Calculated properties

When N substituting for O (N_{O}) (site 2 of 2) in Y₃VO₆ (space group R3̄, rhombohedral) (substitution level 1/24) is calculated with HSE06, the calculated energy gap between occupied and unoccupied states is 3.004 eV, the total spin magnetic moment of the cell is 7 Bohr magnetons and the maximum site-projected spin moment is 1.694 Bohr magnetons. We ran vdW-DF3-opt1 on MgTi4S8 (space group R-3m) and found that its N(E) within ~0.4 eV of EF is 0.485 states/eV per atom. When Al substituting for Zn (11-fold site) in Ir2AuZn4 (space group Cmmm) (1 in 16) is calculated with PET-OMat-S (machine-learned potential), the substitution energy is -0.98 eV. We ran r²SCAN+D3(BJ) on a two-dimensional structure of TaSe₂ (space group R3̄m, rhombohedral) (2 monolayers) and found that its cleavage energy is 0.47 J/m^2. We ran r²SCAN+rVV10 on a (101̄1)-oriented surface of PtNi₂Sn₄ (space group R3̄m, rhombohedral) (film 10.7 angstroms in thickness) and found that its N(E) within ~0.2 eV of EF is 0.483 states/eV per atom. We ran PBEsol on SrRuAgP (space group P4/nmm, tetragonal) and found that its N(E) within ~0.4 eV of EF is 0.416 states/eV per atom. We ran LDA on a (100)-oriented surface of Nb₂Te₃ (space group C2/m, monoclinic) (film 18.6 angstroms in thickness) (remark: doubtful: it includes the strain energy of another functional's geometry) and found that its E_surf is 0.24 J/m^2. We ran SCAN+rVV10 on a neutral Mg monovacancy (V_{Mg}) in CaMgGe (space group P31m, trigonal) (27-atom simulation cell, with respect to the elemental phases) (remark: doubtful: it includes the strain energy of another functional's geometry) and found that its ΔEf is 1.74 eV. We ran PBEsol on Pb substituting for Bi (Pb_{Bi}) in UBi₂O₆ (space group P3̄m1, trigonal) (substitution level 1/8) and found that its calculated largest gap near EF is 0.884 eV and its calculated energy gap between occupied and unoccupied states is 0.073 eV. When a neutral S monovacancy (V_{S}) (next to 1 Al, 2 Cd and 1 Cu) in CuCdAlS₃ (space group Cm, monoclinic) (36-atom simulation cell) is calculated with DD-r²SCANH, the calculated largest gap near EF is 2.087 eV and the calculated energy gap between occupied and unoccupied states is 2.087 eV. When a (112̄0)-oriented surface of KGdS₂ (space group R3̄m, rhombohedral) (film 4.0 angstroms in thickness) is calculated with HISS (remark: doubtful: it includes the strain energy of another functional's geometry), the E_surf is 0.60 J/m^2. We ran HSE06 on a (112̄0)-oriented surface of AuInBi (space group P3m1, trigonal) (film 7.0 angstroms in thickness) and found that its work function Φ is 4.23 eV.